First-principles data

compound, symmetry, system, theory, remark, result
A-La₂O₃, -, ruthenium interstitial, DD-RSH-CAM, a lower state may be missing; this method missed its lab check on levels, emission FWHM at 300 K for electron capture in charge state +3 0.61 eV
amorphous In-Ga-Zn oxide (In:Ga:Zn = 3:1:2), -, "11 non-hydroxyl O atoms (those within 4 Å of the defect) at interstitial H (charge -1; as a hydroxyl; nearest metals In at 2.4 Å, In at 2.5 Å, Ga at 2.6 Å, Zn at 2.7 Å and Zn at 2.8 Å)", r2SCAN meta-GGA, "not checked against measurements; a learned potential made the glass; metals trap two of the electrons, and in HSE06 such forms are almost never as stable as charge +1; without the cell's charged background, about 0.2 eV higher per unit of positive charge", "mean O 1s ΔBE (initial state, same atoms, defective minus defect-free) -0.13 eV"
"Si-rich hydrogenated amorphous silicon nitride (a-SiN:H, 13 at.% H, Si₅₂N₅₆H₁₆ supercell)", -, "reaction Si-Si + H2O → Si-OH + H-Si of one molecule with one Si-Si bond, at one 2.5 Å bond picked as typical, with the attacked Si bonded to 3 N and 1 Si, and the leaving Si to 3 N and 1 Si at angles of 81°, 109° and 133° to the bond, in the product", r2SCAN+rVV10, the glass is a bond-switching model; the attacked bond doesn't fully break, Bader charge on the attacked Si atom 3.06 e; AIM charge on the departing silicon atom 2.97 e; net Bader charge on the reacting molecule's O -1.49 e; partial charge (Bader) on the transferred H -0.72 e
Ir, Fm-3m, "pulled along [100] under a steady isostatic pressure of 4 GPa, otherwise free to deform, stress and strain zeroed after pressurization", r2SCAN meta-GGA, not checked against measurements; in r2SCAN an instability sets in before the peak, ideal strength in tension (first peak of the true stress vs. strain curve) 54.4 GPa; engineering tensile strain at peak stress 25 %
melt-quenched amorphous InGaZnO₄ (quench rate 270 K/ps), -, "Zn atom (neighbours O at 1.99, 2.00 and 2.17 Å; H at 1.73 Å; nearest metal Zn at 2.72 Å; 1.73 Å from the defect) at an O vacancy holding one H (charge -1; as H on metal; the missing O was bonded to 2 In and 2 Zn; nearest metals Zn at 1.8 Å, In at 2.1 Å, Zn at 2.1 Å, In at 2.4 Å and Ga at 3.3 Å)", r2SCAN meta-GGA, "such values missed their lab check; a learned potential made the glass; it may ionize in a larger cell; metals trap two of the electrons, and in HSE06 such forms are almost never as stable as charge +1", C_Q (e²qQ/h) of ⁶⁷Zn 17.5 MHz; asymmetry ηQ of the quadrupole coupling tensor 0.67
cubic BAs, -, "sodium interstitial, charge state +1, free-carrier scattering neglected, defect concentration 1 × 10²⁰ cm⁻³", r2SCAN + T-matrix and Boltzmann transport, this method missed its lab check on dopants that give free carriers, average rate of phonon scattering by defects at 1.5 THz 0.15 ns⁻¹; average rate of phonon scattering by defects at 2 THz 0.49 ns⁻¹; average rate of phonon scattering by defects at 3 THz 3.2 ns⁻¹; average rate of phonon scattering by defects at 4 THz 16 ns⁻¹; average rate of phonon scattering by defects at 6 THz 87 ns⁻¹; average rate of phonon scattering by defects at 8 THz 89 ns⁻¹
SiO2 on Si3N4, -, Si atom (bonded to 4 O at 1.61 to 1.63 Å; 5.8 Å into the amorphous SiO2 from the interface) in a stack, PBEsol ΔSCF on HSE06 geometries, atoms' shifts narrowly missed their lab check; one small model of the interface; the frozen core made Si's shifts 12% too large in test molecules; includes this model's interface dipole, EB − ⟨EB⟩ for Si 2p (average taken inside the amorphous Si₃N₄) 1.61 eV; initial-state ΔBE(Si 2p) vs. mean line in the a-Si₃N₄ interior 0.64 eV; electronic relaxation contribution to the Si 2p BE shift from the average over interior silicon atoms of the amorphous Si₃N₄ 0.97 eV
a 3-layer stack of MoSi2N4 in AbBcBbA CaAbAaC AcCbCcA stacking, -, "sites lettered from the bottom, anions in capitals", DFT-LDA, not checked against measurements, vdW gap d_vdW between layers 1 and 2 from the bottom (atomic plane to atomic plane) 3.000 angstrom; vdW gap d_vdW between layers 2 and 3 from the bottom (atomic plane to atomic plane) 2.855 angstrom
SiHF₃* → SiHF₂* + F* on the Si-terminated (10-11) surface of hexagonal MoSi₂, -, -, harmonic transition-state theory on rev-vdW-DF2, this method missed its lab check on barriers, "200 °C forward rate constant, log10(k/s⁻¹) 1.5; 300 °C forward rate constant, log10(k/s⁻¹) 3.2; 400 °C forward rate constant, log10(k/s⁻¹) 4.4; log10 of the reaction probability per incident gas molecule at 300 °C -10.1"
wurtzite GaN, -, "hydrogen interstitial adjacent to a hydrogen interstitial, charge 0, C3v symmetry, local vibrational mode: the 2nd highest of 3, mainly a rattling of the whole H2 molecule, 2-fold degenerate", HSE06 at r2SCAN's lattice, -, ν_harm 1192 1/cm
neutral K atom interacting with a neutral Cr atom in vacuum, -, "lowest state found, head-on (180° c.m. scattering), c.m. energies", scalar-relativistic LDA, not checked against measurements, minimum interatomic separation R_min in a collision at 1 eV 1.991 angstrom; minimum interatomic separation R_min in a collision at 3 eV 1.759 angstrom; minimum interatomic separation R_min in a collision at 10 eV 1.477 angstrom; minimum interatomic separation R_min in a collision at 30 eV 1.211 angstrom; minimum interatomic separation R_min in a collision at 100 eV 0.921 angstrom; minimum interatomic separation R_min in a collision at 300 eV 0.700 angstrom
"In-Ga-Zn oxide (amorphous, 4:1:1 metal atomic ratio)", -, "In atom (neighbours O at 2.10, 2.15, 2.25, 2.28 and 2.29 Å; H at 2.09 Å; nearest metal Zn at 3.14 Å; 2.09 Å from the defect) at an O vacancy holding two H (charge 0; as two H on metals; the missing O was bonded to 3 In and 1 Ga; nearest metals In at 2.2 Å, In at 2.2 Å, In at 2.2 Å, Ga at 2.3 Å and In at 3.1 Å)", LAK ΔSCF on r2SCAN geometries, not checked against measurements; a learned potential made the glass, ΔEB(In 3d) with respect to the pristine-film In average 0.23 eV
zinc-blende GeSi, F-43m, "interstitial P, ordered model, charge +1, no free-carrier scattering", HSE06 (partly with r2SCAN force constants) + T-matrix and Boltzmann transport, "the same calculation in r2SCAN missed its lab check on dopants that give free carriers; from a small supercell, whose images affect the defect strongly; the real, disordered material conducts heat much less well; rough, as an atom is too loosely held to be harmonic", "κph (T = 300 K, n_def = 1 × 10¹⁷ cm⁻³) 132 W/(m K); kL (300 K, defect conc. 1e18 cm⁻³) 130 W/(m K); κ_lat(300 K) at a defect concentration of 1×10¹⁹ cm⁻³ 111 W/(m K); phonon thermal conductivity at 300 K and a defect density of 1 × 10²⁰ cm⁻³ 59.9 W/(m K); κph (T = 300 K, n_def = 1 × 10²¹ cm⁻³) 20.9 W/(m K)"
an extra Cu atom in amorphous GeSe, -, "charge +1, Fermi level at mid-gap, mean over cells' lowest sites", HSE06 on r2SCAN geometries, not checked against measurements; a learned potential made the glass, solution energy (atomic Cu reference) -3.16 eV
Pt in place of one W atom 3.1 Å below the Si-terminated tetragonal WSi2(112) surface, -, -, BEEF-vdW on rescaled rev-vdW-DF2 geometries, the same calculation in rev-vdW-DF2 missed its lab check on pure metals, "E_sub (Pt replacing W, solid Pt and W as references) 0.63 eV; seg. energy (ref. like site at depth 5.1 Å, negative favors this site) -0.46 eV"
amorphous Al₂O₃ bearing 7.2 OH groups per square nanometer, -, "Si atom (in a molecule with no bond to the surface; bonded to 3 C and Cl) of intact adsorbed SiMe3Cl, coverage 0.90 × 10¹⁴ cm⁻²", r2SCAN ΔSCF on r2SCAN+rVV10 geometries, "its lab check passed, but had no case like this; one small patch, and a learned potential made the glass; the surface is metastable, as it has a lower form; at best metastable, as a reacted form is lower", "Si 2p3/2 BE (vs. E_vac of the adsorbate-free surface, one-point calibration to experiment) 106.12 eV"
the asymmetric 51.7° grain boundary (6 -8 5)/(2 0 -1) (Σ25) in L12 Al3Sc, -, -, LAK + Landauer transport, the same calculation in r2SCAN missed its lab check on pure metals' clean boundaries, area-normalized resistance 2.07 fΩ m²; mean electron reflection probability for incidence from the (6 -8 5) grain 53.0 %; mean electron reflection probability for incidence from the (2 0 -1) grain 54.8 %; Landauer conductance per unit cross-sectional area 0.2601 ×10¹⁵ S/m²
gas-phase dissociative ionization e⁻ + GeMe3(NMe2) → GeMe2(NMe2)⁺ + CH3 + 2 e⁻, -, -, PBE0-D3(BJ)//ωB97X-D3(BJ), not checked against measurements, thermochemical reaction threshold ΔE(0 K) 8.88 eV
"TaN(10-11) surface reaction Ta(NH₂)Br₂* → Ta(NH)Br₂* + H* (ε phase, N-terminated slab)", -, -, r2SCAN+rVV10//rev-vdW-DF2, this method puts whole depositions too far uphill, reaction energy for separately adsorbed reactants and products -1.52 eV
aqueous cleavage of the B-O bond of B(OH)2-OPO(OH)2 (a cluster model of borophosphosilicate glass) by F⁻, -, "extra explicit waters: 3, etchant: 1 M, mechanism: associative", DLPNO-CCSD(T)/CBS//B3LYP-D4 plus ωB97M-V/SMD solvation, this method missed its lab check, "ΔG(separated reactants → reactant complex) at 25 °C -22.4 kJ mol⁻¹; Gibbs energy of activation for TS1 measured from the separated reactants (B-F formation and H transfer, 25 °C) 7.0 kJ mol⁻¹; Gibbs energy of the addition intermediate at 25 °C measured from the isolated reactants -37.0 kJ mol⁻¹; G_rel(TS2) at 25 °C (B–O bond rupture, isolated reactants = 0) -4.4 kJ mol⁻¹; Gibbs energy ΔG of the post-reactive complex relative to the reactants at infinite separation (25 °C) -41.9 kJ mol⁻¹"
"fluorinated m-ZrO₂(-111), F areal density 18.0 × 10¹⁴ cm⁻²", -, "reaction Zr* + 4 F* + 2 pyridine(g) → Zr vacancy + ZrF4(py)2(g) (py = pyridine) at a top Zr atom (originally bonded to already come out onto the surface, 6.4 Å from its site, and has 6 F), on a reconstructed surface, cell area 1.33 nm²", ωB97M-V//r2SCAN+rVV10, "not checked against measurements; the surface has many rebuilt forms, and lower ones may exist; the surface is metastable, as it has a lower form", ΔE_rxn per atom removed (overall reaction) 0.37 eV
adsorbed N₂ on Co(0001), -, -, detailed balance with unit sticking on optB88-vdW//rev-vdW-DF2, the same calculation in rev-vdW-DF2 missed its lab check on binding energies, log10(k_des/s⁻¹) at 200 °C 9.7; log10(k_des/s⁻¹) at 300 °C 10.6; log10(k_des/s⁻¹) at 400 °C 11.2
O interstitial in an amorphous In-Ga mixed oxide (In:Ga = 1:1 by moles of metal), -, site-averaged, HSE06 hybrid DFT, "a learned potential made the glass; not checked against measurements, and a related check on crystals missed; the RPA puts such levels lower in energy", (0/2-) charge transition level below the CBM 0.95 eV
gaseous HfFCl3, -, name: trichlorofluorohafnium, CCSD(T)//ωB97X-D3(BJ), not checked against measurements, vertical ionization potential 12.15 eV; AIE 11.60 eV; electron affinity (vertical) 0.10 eV; adiabatic electron affinity (AEA) 1.00 eV; anion vertical electron detachment energy (VEDE) 2.29 eV